r²SCAN+rVV10 gives the reaction O-H* + Ru(chd)(CO)3 → O-Ru(CO)3(chd·H)* (Ru(chd)(CO)3 = tricarbonyl(1,3-cyclohexadiene)ruthenium) at a full inhibitor layer of butylphosphonic acid (bound by BuPO3H2 + OH* → PC4H10O3* + H2O; 0.7 per nm²) on methylated amorphous SiO2 as a model for SiOCH, with 2.8 Si–CH3 nm⁻² and 1.4 OH nm⁻² (1.45 nm² cell) (remark: an unconfirmed saddle; one patch of a glass that a learned potential made; the slab may have a lower form) a Bader charge of the reacting O atom at the transition state of -1.53 e, a Bader charge of the reacting H atom at the transition state of 0.23 e, a Bader charge of the reacting Ru atom at the transition state of 0.98 e and a Bader charge of the reacting C atom at the transition state of -0.19 e.
r²SCAN+rVV10 predicts that the reaction Ru(tmm)(CO)3 → Ru(tmm)(CO)2* + CO (Ru(tmm)(CO)3 = tricarbonyl(trimethylenemethane)ruthenium) at a full inhibitor layer of (dimethylamino)trimethylsilane (bound by SiMe3(NMe2) + H* → SiC3H9* + C2H7N; 2.7 per nm²), less one molecule per cell, on amorphous Al2O3 film surface with an areal OH density of 7.2/nm² (1.11 nm² cell) (remark: one patch of a glass that a learned potential made; the slab has a lower form) has a Bader charge of the reacting O atom at the transition state of -1.37 e, a Bader charge of the reacting Ru atom at the transition state of 0.87 e and a Bader charge of the reacting C atom at the transition state of 1.18 e.